GAM predicts that a neutral rubidium antisite on the potassium site in Rb2KAu3Bi2 [No. 166] (32-atom cell, μ_i = μ_i(pure element)) (remark: doubtful: it includes the strain energy of another functional's geometry) has a formation energy of -0.1 eV.

SOGGA gives a neutral interstitial oxygen atom in SnGe4SSe4 [No. 8] (30-atom cell, μ_i = μ_i(pure element)) (remark: doubtful: it includes the strain energy of another functional's geometry) a formation energy of -0.8 eV.

optB88-vdW predicts that a neutral vacant hafnium site in HfZrS2Se2 [No. 11] (24-atom cell, μ_i = μ_i(pure element)) (remark: doubtful: it includes the strain energy of another functional's geometry) has a formation energy of 6.3 eV.

r2SCAN predicts that a neutral vacant sulfur site in Sc2InS4 [No. 141] (28-atom cell, μ_i = μ_i(pure element)) has a formation energy of 2.8 eV.

SevenNet-l3i5+D3(BJ) (machine-learned potential) predicts that a neutral vacant indium site (site 3 of 3) in In5GaP4Sb2 [No. 21] (24-atom cell, μ_i = μ_i(pure element)) has a formation energy of 2.9 eV.

HSE06 predicts that a neutral vacant strontium site (5-fold site) in Sr5Ga5Bi [No. 187] (33-atom cell, μ_i = μ_i(pure element)) (remark: doubtful: it includes the strain energy of another functional's geometry) has a formation energy of 1.5 eV.

HSE06 gives a neutral vacant zirconium site (14-fold site) in Zr3Ru4Ga [No. 166] (32-atom cell, μ_i = μ_i(pure element)) (remark: doubtful: it includes the strain energy of another functional's geometry) a formation energy of 5.9 eV.

LDA predicts that a neutral vacant gallium site (site 2 of 2) in Zn3Ga2Se6 [No. 146] (44-atom cell, μ_i = μ_i(pure element)) (remark: doubtful: it includes the strain energy of another functional's geometry) has a formation energy of 4.4 eV.